Simulation summary

Q: What does PBEsol give for a La5 N1 S4(010) slab (space group R-3m) (7.9 Å thick film)?
A: The calculated energy band gap is 0.0 eV.

Task: estimate the PBEsol result for the (001) surface of Ti3In (space group Pmmn) (10.5 Å film).
Answer: average DOS within approximately ±0.2 eV of the Fermi level 1.131 states/eV per atom

Q: What does SOGGA11 give for Lu replacing Mg in wurtzite-stannite MgCu2SiS4 (substituted fraction x = 1/4)?
A: The substitutional energy is 0.1 eV.

Task: estimate the optPBE-vdW result for a neutral Mg-on-Ba antisite in Ba1 Mg2 Si2 Sr1 (space group P4mm) (supercell of 24 atoms).
Answer: average DOS within approximately ±0.4 eV of the Fermi level 0.179 states/eV per atom

Task: estimate the PET-OMAD-S (machine-learned potential) result for In2 N4 Sc1 Y1 (space group C2/m).
Answer: bulk modulus 173 GPa

Task: estimate the HISS result for a Cd2 In1 Na1 S4(100) slab (space group I-42m) (9.0 Å thick film).
Answer: calculated energy band gap 2.8 eV

Task: estimate the PET-OMat-S (machine-learned potential) result for a F6 Mn2 Sn1(11-20) slab (space group P-31m) (8.3 Å thick film).
Answer: specific surface energy 0.3 J/m^2

Task: estimate the r2SCAN result for a Co2 Fe1 Pt1(110) slab (space group P4mm) (5.6 Å thick film) (remark: doubtful: it includes the strain energy of another functional's geometry).
Answer: specific surface energy 2.3 J/m^2

Task: estimate the LDA result for Zr replacing Ca (6-fold site) in Ca4 Ir1 O6 (space group R-3c) (substituted fraction x = 1/16) (remark: doubtful: it includes the strain energy of another functional's geometry).
Answer: substitutional energy -2.3 eV

Task: estimate the PBEsol result for Te substituting for Cd in CdO (space group Fm-3m) (25% Te).
Answer: average DOS within approximately ±0.4 eV of the Fermi level 0.307 states/eV per atom

Task: estimate the PBEsol result for a neutral Ta monovacancy in Hf1 Si2 Ta2 (space group P4/mbm) (supercell of 30 atoms).
Answer: average DOS within approximately ±0.4 eV of the Fermi level 0.356 states/eV per atom

Q: What does MACE-MPA-0 (machine-learned potential) give for Ca replacing Cu in chalcopyrite CuGaS2 (space group I-42d) (substituted fraction x = 1/10)?
A: The substitutional energy is -2.1 eV.

Task: estimate the Stillinger-Weber (force field) result for Cd3 Se1 Te4 Zn2 (space group Cm).
Answer: shear modulus (VRH average) 22.74 GPa, polycrystalline Young's modulus (Hill) 59.47 GPa, frequency of the highest optical mode at Γ in the computed cell 296.5 cm^-1, energy relative to the composition-weighted average of Cd3Zn2Se5 and Cd3Zn2Te5 in their Cm forms 20.79 meV atom⁻¹, Poisson's ratio (Hill) 0.307 and aggregate compressional wave velocity VP 3.758 km s⁻¹

Q: What does HSE06 give for a neutral Br monovacancy (next to 1 Sc) in Br6 K1 Na2 Sc1 (space group R3) (supercell of 40 atoms)?
A: The calculated maximum gap around the Fermi energy is 4.095 eV, the calculated electronic gap between occupied and empty levels is 0.166 eV, the total spin moment ms of the cell is 1 μ_B and the largest atomic spin magnetic moment is 0.503 μ_B.

Measurements on Co2 Ge1 Mn1 (Fm-3m) find an ordered moment of 3.61 μB (for Mn, spin moment, neutron scattering).
Task: estimate the WC result for Co2 Ge1 Mn1 (space group Fm-3m).
Answer: average DOS within approximately ±0.4 eV of the Fermi level 0.410 states/eV per atom, spin polarization near the Fermi level 63.82 % and largest atomic spin magnetic moment 2.939 μ_B

Task: estimate the PBEsol result for the (11-20) surface of RbFeO6I (space group P312) (5.0 Å film).
Answer: EA 5.9 eV

Q: What does PET-OMat-S+D3(BJ) (machine-learned potential) give for Pb replacing In (site 4 of 8) in In4 S1 Se2 Te1 (space group Pm) (substituted fraction x = 1/16)?
A: The substitutional energy is 1.1 eV.

Task: estimate the SOGGA result for a Fe4 Hf5 Ta1(110) slab (space group P4/mmm) (8.8 Å thick film) (remark: doubtful: it includes the strain energy of another functional's geometry).
Answer: specific surface energy 2.5 J/m^2

Task: estimate the MACE-MPA-0 (machine-learned potential) result for a C2 Hf2 N1 Ta1(11-20) slab (space group P3m1) (4.8 Å thick film).
Answer: specific surface energy 2.9 J/m^2

Q: What does HSE06 give for a neutral S monovacancy (site 3 of 5) in Pb7 S5 Se1 Te1 (space group Cm) (42-atom cell, μi = μi(pure element)) (remark: doubtful: it includes the strain energy of another functional's geometry)?
A: The ΔEf is 2.3 eV.

Q: What does r2SCAN give for the (010) surface of RuIrO4 (space group Cmmm) (9.5 Å film)?
A: The specific surface energy is 1.6 J/m^2.

Q: What does GAM give for a (10-10) thin film of Au1 Mg3 Pd2 Sc3 (~12 Å thick, indexed on the ordered crystal's axes)?
A: The calculated energy band gap is 0.0 eV.

Q: What does PET-OMat-S (machine-learned potential) give for a neutral N vacancy (next to 4 Ta) in MgTa2N4 (space group Cmcm) (42-atom cell, from the pure elements)?
A: The ΔEf is 2.4 eV.

Task: estimate the r2SCAN+SOC result for Nb3 Ta13 (space group Amm2).
Answer: average DOS within approximately ±0.4 eV of the Fermi level 1.290 states/eV per atom

Task: estimate the HSEsol+SOC result for Al2 As4 In3 Sb1 (space group Imm2).
Answer: calculated energy band gap 0.7 eV

Task: estimate the WC result for Lu4 Na4 S7 Se1 (space group R3m) (remark: doubtful: it includes the strain energy of another functional's geometry).
Answer: formation energy from the elements -1.9 eV per atom

Task: estimate the PBEsol result for O replacing F in Cs1 F6 I1 (space group R-3) (substituted fraction x = 1/18).
Answer: total spin moment ms of the cell 1 μ_B and largest atomic spin magnetic moment 0.209 μ_B

Q: What does HSE06 give for O replacing N in C5 N3 Zr8 (space group R-3m) (substituted fraction x = 1/6)?
A: The average DOS within approximately ±0.4 eV of the Fermi level is 0.201 states/eV per atom.

Task: estimate the OFR2 result for Zr2O (space group Pnnm) (remark: doubtful: it includes the strain energy of another functional's geometry).
Answer: formation energy from the elements -1.9 eV per atom

Q: What does r2SCAN+SOC give for S substituting for Sb (next to 4 Ga and 2 Sb) in In2Ga3Sb5 (space group F222) (1 in 15)?
A: The average DOS within approximately ±0.4 eV of the Fermi level is 0.381 states/eV per atom.

Task: estimate the r2SCAN result for Sb replacing Mg (site 2 of 2) in Mg2 O6 W1 Zn1 (space group R3) (substituted fraction x = 1/8).
Answer: length of lattice vector a 5.215 Å and relative change in volume per atom 3.416 %

Task: estimate the N12 result for a Mg1 Te3 Zn2(110) slab (space group Cmc21) (12.8 Å thick film) (remark: doubtful: it includes the strain energy of another functional's geometry).
Answer: specific surface energy 0.2 J/m^2